Simulation summary

compound & space group & theory & ρλ product along the least favorable axis [×10⁻¹⁶ Ω m²] \\
\hline
AcMgHgH & P4/nmm & r2SCAN meta-GGA & 39.2 \\
BaPtAl4Ge2 & R-3m & r2SCAN meta-GGA & 28.8 \\